Calculated properties

monoclinic C₆H₈FeN₈O₂S₂ (space group C2/c) by r²SCAN+rVV10 shifted to the HSE06 gap -> refractive index at 589 nm normal to the ab plane 1.62, refractive index nb at 589 nm 1.80, refractive index n along [100] at λ = 589 nm 1.96
triclinic ZrPd₇Au₄ (space group P-1) by r²SCAN -> heat of formation -0.4 eV/atom
monoclinic BaAgTaS₄ (space group P2₁/m) by r²SCAN+rVV10 -> ∂Eg/∂p -65.6 meV/GPa, calculated band gap volume deformation potential 1.72 eV, calculated dE_g^dir/d ln V -0.12 eV, bulk modulus of elasticity 26.2 GPa
monoclinic Rb₂Tl₃GaBr₆ (space group C2/m) by r²SCAN+rVV10 -> magnitude of the Ga quadrupole coupling constant 5.45 MHz, highest NQR transition frequency for Ga 2.75 MHz
Li2HgZnF8 (space group C2/m) by r²SCAN -> heat of formation -2.1 eV/atom
rhombohedral NiCo₂Ti₃(PO₄)₆ (space group R3) by r²SCAN+U shifted to the HSE06 gap -> ordinary refractive index at 589 nm 1.88, nc(589 nm) 1.90
La5Ni2Au5 (space group C2/m) by r²SCAN -> heat of formation -0.7 eV/atom
tetragonal Y₃ScRu₄ (space group P4/mmm) by r²SCAN -> elastic tensor component C11 225 GPa, elastic tensor component C12 73.5 GPa, elastic tensor component C13 73.9 GPa, elastic tensor component C33 229 GPa, elastic tensor component C44 37.6 GPa, elastic tensor component C66 38.0 GPa
monoclinic TlUSe₃ (space group C2/m) by r²SCAN+rVV10 -> magnetic moment 0.0 μ_B/atom
orthorhombic Y₄Al₃Sn (space group Pmm2) by r²SCAN -> shear modulus μ 41.8 GPa, Young modulus 104 GPa, Poisson coefficient 0.24, density 4.43 g/cm3, bulk modulus of elasticity 66.9 GPa, Ranganathan–Ostoja-Starzewski anisotropy index 0.69
monoclinic K₅BaZrAs₄ (space group Cc) by r²SCAN+rVV10 -> first-neighbor distance r(Zr–As) 2.60 angstrom, first-neighbor distance r(K–As) 3.28 angstrom, first-neighbor distance r(Ba–As) 3.31 angstrom
KInCl2F2 (space group P4/mmm) by r²SCAN -> density-of-states mass of conduction electrons 0.44 m_e, electron effective density of states (Nc) at 300 K 7.2e+18 per cm³, energy separation to the next conduction band 2.90 eV, valence-band hole effective mass 1.2 m_e, density-of-states mass md* for holes 1.6 m_e, effective density of states in the valence band at 300 K 4.9e+19 per cm³
cubic La₃Cu₃As₄ (space group I-43d) by r²SCAN -> principal component of the electric field gradient at the lanthanum site 5.76 ×10²¹ V/m², La-site field-gradient asymmetry parameter 0.00, magnitude of the La quadrupole coupling constant 28.7 MHz, highest NQR transition frequency for La 6.15 MHz, principal component of the electric field gradient at the copper site -2.05 ×10²¹ V/m², Cu-site field-gradient asymmetry parameter 0.00
monoclinic Zr₂Pd₄Au₃ (space group C2/m) by r²SCAN -> n(Zr 4d) per atom summed over filled states 2.9, occupied Zr 4d band centre relative to EF -2.96 eV, n(Pd 4d) per atom summed over filled states 9.3, occupied Pd 4d band centre relative to EF -3.04 eV, n(Au 5d) per atom summed over filled states 9.6, occupied Au 5d band centre relative to EF -4.95 eV
monoclinic yttrium oxide hydroxide nitrate (space group P2₁) by r²SCAN -> ∂Eg/∂p -51.2 meV/GPa, calculated band gap volume deformation potential 3.58 eV, calculated dE_g^dir/d ln V 3.40 eV, bulk modulus of elasticity 69.9 GPa
Rb2NaAl6F21 (space group C2) by HSE06 -> calculated minimum direct band gap 9.57 eV, bandgap calculated with spin–orbit coupling (SOC) 9.57 eV
monoclinic Hf₄Mn₃Co (space group P2/m) by r²SCAN -> heat of formation -0.1 eV/atom
Cs3TlCa2Br9 (space group P-3m1) by r²SCAN+rVV10 -> magnetic moment 0.0 μ_B/atom
tetragonal ordered ScMg₀.₈Zn₀.₂ (space group P4/mmm) by r²SCAN -> magnetic moment 0.0 μ_B/atom
monoclinic Cs₃Co₂F₉ (space group C2/c) by r²SCAN+U -> fully spin-polarised energy range at the top of the valence band 0.33 eV, opposite-spin conduction band edge above the CBM 4.61 eV
trigonal NaTlPaCl₆ (space group P-31c) by r²SCAN+rVV10 -> magnetic moment at the Pa site 0.93 μ_B
C4H8N2O (space group P21/c) by r²SCAN+rVV10 shifted to the HSE06 gap -> long-wavelength limit of the optical refractive index n∞ 1.63, high-frequency dielectric constant 2.66, refractive index at a wavelength of 589 nm 1.65, optical birefringence (λ → ∞) 0.164, Δn at 589 nm 0.173, constringence 55
Ti3Ru4Si (space group R-3m) by r²SCAN -> Re εr at 633 nm wavelength 26, absorptive part ε2 of the complex permittivity for 633 nm light 40
CaAu2Al (space group P63/mmc) by r²SCAN -> shear modulus μ 35.8 GPa, Young modulus 91.0 GPa, Poisson coefficient 0.27, density 9.22 g/cm3, bulk modulus of elasticity 58.2 GPa, Ranganathan–Ostoja-Starzewski anisotropy index 0.67